decomposition of adsorbed Mo(CO)₆ to adsorbed Mo(CO)₅ and adsorbed CO on Mo(321) with 10.8 preadsorbed O atoms per nm², supercell area of 1.67 nm² by harmonic transition-state theory on RPBE//rev-vdW-DF2 (remark: an adsorbed state may be short-lived; the layer rearranges into a higher form than its reference, and a lower one may exist; may be too fast, as any rise to the separated fragments isn't counted; the reactant is unbound in this method, so this means little) → log10(kf/s⁻¹) at 200 °C -17.6, log10(kf/s⁻¹) at 300 °C -13.1, log10(kf/s⁻¹) at 400 °C -9.8
Al(EtCp)(CH3) adsorbed on Al-terminated Ni2Al3(10-11) by optB88-vdW//rev-vdW-DF2 (remark: the same calculation in rev-vdW-DF2 missed its lab check; an adsorbate's ring lies on the surface, and has nearly left its metal) → energy of formation from Al(s), CH₄(g) and H₂(g) 5.95 eV
Ru_6/m-HfO₂(1̄11) with 2.3 terminal OH/nm² and 2.3 bridging OH/nm², most stable configuration found, no reaction with the surface by rev-vdW-DF2 (remark: the same calculation in r2SCAN+rVV10 missed its lab check; rests on an intact structure that is metastable against reacting with the surface) → formation energy per atom with respect to bulk metal 2.42 eV, E_bind per atom, free-atom reference (positive = stable) 4.74 eV, dissociation energy into adsorbed 4-atom and 2-atom clusters 4.53 eV, dissociation energy into adsorbed 3-atom and 3-atom clusters 5.79 eV
In-doped wurtzite CdSe (P6₃mc) with 6.25% of the Cd sites replaced by In (1.1×10²¹ cm⁻³), periodic doping, neutral charge state, lattice vectors held at pristine r2SCAN+rVV10 values, SOC off by TASK on r2SCAN geometries (remark: the same calculation in HSE06 missed its lab check) → calculated shift in bandgap energy from the undoped to the doped crystal (host-like band edges) -0.277 eV
otherwise bare Ge(001)-(2×1), reaction AsHC(CH3)3* → AsH* + H* + CH2C(CH3)2(g) (β-hydride elimination; the group's β H atom goes to a surface Ge atom that is two bonds from its site) at the two atoms of one dimer (Ge-AsHC(CH3)3 and Ge-H), 2.56 nm² supercell by rev-vdW-DF2//r2SCAN+rVV10 (remark: not checked against measurements; a lower path may exist) → reaction barrier 2.18 eV, Eb,rev referenced to the adsorbed products 1.37 eV
monoclinic ZrO₂, Y(Zr)-Fᵢ pair, charge -2, atom: Y with 7 O at 2.21 to 2.43 Å and 1 F at 2.43 Å, part of the defect by PBEsol ΔSCF on r2SCAN geometries (remark: such values missed their lab check, which had only other elements) → Y 3d core-level binding energy shift relative to substitutional Y on the Zr site in charge state -1 0.15 eV
hydrogenated amorphous silicon carbonitride (SiCN:H) with 21% H (modelled as Si46N32C26H28), reaction Si-H + HCl → Si-Cl + H2 of one molecule with one Si-H bond, at one 1.49 Å bond picked as typical, with the attacked Si bonded to 1 H, 1 N and 2 C, and the leaving H to 1 Si by transition-state theory on r2SCAN+rVV10 (remark: not checked against measurements; the glass is a bond-switching model; other bonds change too; this glass's gap and easiest reactions may be those of defects; may be several orders of magnitude too high; no tunnelling or back reaction) → log10 of the reaction rate constant k in s⁻¹ at 25 °C, starting from the molecular precursor state beside the bond 4.0, log10(r/s⁻¹) for the per-bond rate r at 25 °C and an equilibrium gas pressure of 1 bar -16.7
layered hexagonal (held flat) Al0.67Sc0.33N with Hf on 2.08% of the cation sites and C on 2.08% of the anion sites, stress-free, one quasi-random Al31Sc16HfCN47 cell by r2SCAN+rVV10 → effective coordination number of N 4.6, average bond length lav of N 2.021 Å, effective coordination number of C 4.9, average bond length lav of C 2.011 Å
α-Al2O3 in R-3c, N on O's site next to Zr on Al's site, charge -1, spin 1/2, about C1 symmetry, nucleus: O with 3 Al at 1.79 to 1.99 Å and 1 Zr at 2.09 Å, 2.09 Å from the atom with the most spin by hybrid DFT (HSE06) → ¹⁷O isotropic hyperfine coupling constant 0.73 MHz, ¹⁷O dipolar hyperfine coupling T (A∥ = a_iso + 2T) -5.26 MHz, quadrupolar coupling constant χ of oxygen-17 -2.50 MHz, quadrupolar asymmetry parameter ηQ 0.85, site spin magnetisation (Voronoi-cell integration) 0.064 electrons, PAW-sphere p spin population of the atom 0.013 electrons
the gas-phase ligand exchange Ta(CH3)3Cl2 + AlCl3 → Ta(CH3)2Cl3 + Al(CH3)Cl2 by ωB97X-D3(BJ) → d(Ta-C) for the reacting bond of reactant 1 2.14 Å, Mayer's bond order for the reacting tantalum-carbon bond in the first-listed reactant 1.10, Hirshfeld charge of Ta in the first reactant 0.68 e, length of the aluminum–chlorine bond that reacts in the second reactant 2.07 Å, Mayer bond order of the reacting Al-Cl bond in the second reactant 1.27, Hirshfeld charge on Al in the second reactant 0.54 e
Si (Fd-3m) with Ti on 1.56% of the Si sites (7.7×10²⁰ cm⁻³), periodic array of neutral dopants, at the undoped r2SCAN lattice, no spin-orbit coupling by HSE06 on r2SCAN geometries (remark: not checked against measurements) → band centre of the lowest Ti d band within the conduction band, measured from the valence band maximum 1.68 eV, lower edge of the lowest Ti d band in the conduction band relative to the VBM 1.44 eV, lowest CB-resonant Ti d band top above the valence-band top 1.86 eV, filling of the lowest Ti d level in the conduction band 0.0 %, PDOS weight on Ti of the lowest Ti-d conduction-band level 45 %
tetragonal (P42/nmc) Hf0.5Zr0.5O2 with Y on 3.12% of the cation sites and F on 1.56% of the anion sites, stress-free, one quasi-random Zr16Hf15YO63F cell by hybrid DFT (HSE06) (remark: not checked against measurements) → calculated band-gap energy (counting any defect levels) 5.95 eV